First-principles data

OsSbP (Pmn21) was studied in DFT (r2SCAN), where its V/N equals 18.1 Å³ per atom.
Within r2SCAN, from the optical spectrum, ThCoSi$_{2}$ (Cmcm) is found to have a plasma frequency of the conduction electrons of 4.08 eV.
Within at 0 K, r2SCAN, CsLiSO3·2H2O (Cm) is found to have a maximum clamped Pockels coefficient r^S of 3.12 pm/V, a maximum clamped EO figure of merit n³r/ε$_{r}$ (ε$_{r}$ in the field direction) of 2.08 pm/V and a n³r^S in the optimum orientation of 11.7 pm/V.
Th$_{2}$Si (I4/m) was studied in DFT (r2SCAN), where its E$_{f}$ equals -0.56 eV/atom.
Na$_{2}$HgF$_{4}$ (Fd$\bar{3}$m) was studied in DFT (r2SCAN), where its calculated density equals 5.12 g/cc and its atomization energy per atom equals 3.21 eV/atom.
GaSn$_{2}$Br$_{5}$ (P$\bar{1}$) was studied in DFT (r2SCAN), where its V/N equals 32.5 Å³ per atom.
RbVNF3 (P4mm) was studied in an independent-particle absorption spectrum (r2SCAN, shifted to HSE06's gap) (remark: by direct transitions alone, 2.15 eV above the indirect gap), where its threshold energy hν for an absorption coefficient of 1 per micron equals 5.13 eV.
Within DFT (r2SCAN), LuRhF$_{6}$ (R$\bar{3}$) is found to have an ion-clamped dielectric constant of 2.64, a lowest optical phonon frequency ω$_{opt}$(Γ) of 123 1/cm and a highest Γ-point phonon frequency including LO–TO splitting of 626 1/cm.
Within DFT (r2SCAN), TiPN3 (Pmc21) is found to have a theoretical band gap of 0.98 eV.
CsIn$_{4}$SbAs (I$\bar{4}$m2) (without spin polarization) was studied in DFT (r2SCAN), where its V/N equals 36.0 Å³ per atom.
Rb$_{2}$BiSbTe$_{4}$ (R$\bar{3}$m) was studied in r2SCAN+rVV10, where its total magnetic moment per atom equals 0.00 μB per atom.
BeTi$_{2}$N$_{3}$ (P6$_{3}$mc) was studied in r2SCAN+rVV10, where its total magnetic moment per atom equals 0.00 μB per atom.
Li3Pd2H (P-3m1) was studied in r2SCAN with the coupling to phonons, where its linear specific heat coefficient at the r2SCAN level equals 2.30 mJ/(mol K²).
NaAuTe (P63/mmc) was studied in r2SCAN+rVV10, where its negative of the ratio of the real to the imaginary part of the permittivity at 633 nm equals 0.00, its R at 633 nm equals 27 %, its visible light transmission (VLT) at 10 nm film thickness equals 59 %, its reflectance contrast between polarisations at 633 nm equals 9 points, its mean imaginary relative permittivity ε″ due to interband transitions in the 800–2500 nm range equals 8.3 and its mean absorption cross section per unit volume of a small sphere in water at wavelengths from 700 to 1350 nm equals 4.5 μm² per μm³.
NaCuCdS2 (P3m1) was studied in DFT (r2SCAN), where its E$_{f}$ equals -0.81 eV/atom.
Pt2Ge (I4/mmm) was studied in DFT (r2SCAN), where its solar absorption efficiency of a flat surface equals 35 %, its negative of the ratio of the real to the imaginary part of the permittivity at 800 nm equals 0.42, its R at 800 nm equals 66 %, its visible light transmission (VLT) at 10 nm film thickness equals 30 %, its reflectance contrast between polarisations at 800 nm equals 33 points and its ratio of the second-largest to the largest principal plasma energy equals 0.66.